Computed values

r2SCAN-D4/SMD//B3LYP-D4 run on aqueous In–As oxidation reaction between H2O2 and the In(OH)2(H2O)–AsH2 molecular cluster model of InAs, 4 further explicit waters, etchant at 1 mol/L, multistep oxidation (remark: this method missed its lab check; the vibrations don't confirm a saddle; includes the metal's uptake of water; the metal may hold too few waters) finished: G(TS3, In-As breaking) − ΣG(isolated reactants) at 25 °C = -273.2 kJ/mol
RPBE ΔSCF on r2SCAN+rVV10 geometries run on Ru(0001) with one fcc-bound H atom per top-layer Ru atom, C atom (in C12H31MoN4, which has no bond to the surface; bonded to 3 H and C; one of 6 alike) of reacted Mo(NtBu)2(NMe2)2 (turned into C12H31MoN4 (with H from the slab, with no bond to the surface)), coverage 0.63 per nm² (remark: not checked against measurements; other products may be lower; the hole is probably overscreened in this small cell; a charge-transfer final state, so the main line may lie higher) finished: core-level C 1s binding-energy shift (relative to C bonded to 3 H and C in gaseous Mo(NtBu)2(NMe2)2, after adding the adsorbate-free surface's work function) = 0.87 eV
PBEsol on HSE06 geometries run on SiO2/relaxed Si0.25Ge0.75(001), Ge dangling bond (backed by two Si and one Ge) (charge 0; spin moment 1 μB; 1.4 Å into the Si0.25Ge0.75 from the interface; nearest its centre are Ge at 0.0 Å, Si at 2.4 Å and Si at 2.4 Å) in a stack (remark: atoms' shifts narrowly missed their lab check; one small model of the interface; the alloy is an ordered stand-in) finished: defect-induced initial-state Ge 2p core-level shift for one atom 0.0 Å from the defect center = 0.05 eV, defect-induced ΔEB(Si 2p) (initial state, one atom 2.4 Å from the defect center, lower of 2 distinct values there) = -0.02 eV, initial-state Si 2p core-electron binding energy shift (ΔCEBE) induced by the defect on one atom lying 2.4 Å from its centre, the higher in value of 2 classes at that radius = 0.06 eV, defect-induced initial-state Ge 2p core-level shift for one atom 2.4 Å from the defect center = 0.03 eV, defect-induced initial-state O 1s core-level shift for one atom 3.1 Å from the defect center = -0.01 eV, defect-induced initial-state O 1s core-level shift for one atom 3.2 Å from the defect center = 0.01 eV
HSE06 run on monoclinic ZrO2 (P21/c), Os on Zr's site, charge +3, spin 1/2, about C1 symmetry, nucleus: O with 1 Os at 1.82 Å and 2 Zr at 2.30 to 2.32 Å, 1.82 Å from the atom with the most spin finished: a_iso(¹⁷O) = -0.10 MHz, axial component of the ¹⁷O hyperfine tensor, (A∥ − A_iso)/2 = -14.2 MHz, quadrupolar coupling constant χ of oxygen-17 = 6.42 MHz, quadrupolar asymmetry parameter ηQ = 0.46, spin density integrated over the atom's Voronoi cell = 0.032 electrons, p-orbital spin population in the atom's PAW sphere = 0.013 electrons
non-spin-polarized r2SCAN+rVV10//rev-vdW-DF2 in VASP run on the reaction CHCHCH* → C2H2* + CH* on Pt(111) (remark: the same calculation in rev-vdW-DF2 missed its lab check; these minima needn't be the lowest) finished: activation barrier of the forward step, referenced to the local minimum just before the saddle point = 1.147 eV, reverse barrier from the local minimum just after the transition state = 1.394 eV
harmonic transition-state theory on optB88-vdW//rev-vdW-DF2 run on reaction Mo(CH2CHCH2)Cp(CO)2* + O* → MoCp(CO)2* + CH2CH(CH2)O* on Mo(321) (remark: the same calculation in rev-vdW-DF2 missed its lab check on barriers; the path may rise further; the barrier may be far too high, as the path may not begin at the reactant's lowest pose; only an estimate, as no saddle converged) finished: log10 kb (s⁻¹ per site, unit coverages) at 300 °C = 3.2
r2SCAN on HSE06 geometries run on h-BN, carbon at the boron position adjacent to carbon at the boron position, at the measured lattice, charge +1, spin 1/2, about C2v symmetry, nucleus: B with 3 N at 1.42 to 1.52 Å, 2.49 Å from the atom with the most spin (remark: in a test radical the isotropic part was over 25% off the all-electron value) finished: isotropic hyperfine parameter a for ¹¹B = 2.42 MHz, axial part b of the boron-11 hyperfine tensor (where A∥ = a + 2b) = -0.25 MHz
HSE06 on r2SCAN geometries run on amorphous Ga-Zn-O with Ga:Zn = 1:5, O atom (bonded to 1 Ga and 2 Zn; 3.57 Å from the defect) at an O vacancy (charge +2; the missing O was bonded to 1 Ga and 2 Zn; nearest metals Zn at 1.8 Å, Zn at 1.8 Å, Ga at 2.9 Å, Zn at 3.1 Å and Zn at 3.5 Å) (remark: such values missed their lab check; a learned potential made the glass) finished: electric quadrupole coupling constant C_Q of the O-17 nucleus = 4.85 MHz